{"formula": "AuFeLi4Cl8", "sg": "Cmmm, #65", "xc": "r²SCAN+U", "net spin moment [μ_B/atom]": 0.00}
{"formula": "epsilon-FeSi", "sg": "P213, #198", "case": "spin-restricted", "xc": "r²SCAN+rVV10", "E_form [eV/atom]": -0.30, "observed": "FeSi (P213): formation enthalpy = -80.3 kJ/mol (298 K)"}
{"formula": "FeCl2F", "sg": "C2", "xc": "r²SCAN+U", "largest site-resolved magnetic moment [Bohr magnetons]": 3.89, "Js [T]": 0.00, "energy of the lowest non-ferromagnetic order relative to the ferromagnetic state [meV per magnetic atom]": -130}
{"formula": "LiMn2SnS6", "sg": "P-31m", "xc": "r2SCAN meta-GGA", "mass per unit volume [g/cm^3]": 3.58, "crystal binding energy relative to isolated atoms [eV/atom]": 3.69, "density of states at the Fermi energy [per eV per atom]": 0.388}
{"formula": "RbF", "sg": "I41md", "xc": "r²SCAN+rVV10", "net spin moment [μ_B/atom]": 0.00}
{"formula": "Y4B7C9", "sg": "Pm, #6", "xc": "DFT (PBE)", "cell volume per atom [Å3/atom]": 10.4}
{"formula": "LaNi2Si2N", "sg": "I4/mmm", "xc": "r2SCAN meta-GGA", "cell volume per atom [Å3/atom]": 14.4}
{"formula": "SnK2SiTe4", "sg": "I-42m, #121", "xc": "r²SCAN+rVV10", "mass per unit volume [g/cm^3]": 4.51, "energy relative to competing phases [meV per atom]": 22, "crystal binding energy relative to isolated atoms [eV/atom]": 3.15}